| Formula | Space group | System | Functional | Remark | Surface energy [J/m2] |
|---|---|---|---|---|---|
| zinc-blende AlP(110) slab | No. 216 | 7.8 Å thick film | PBEsol | doubtful: it includes the strain energy of another functional's geometry | 1.0 |
| alpha-WSi<sub>2</sub>(001) slab | - | 3.9 Å thick film | PET-OMat-S (machine-learned potential) | - | 2.3 |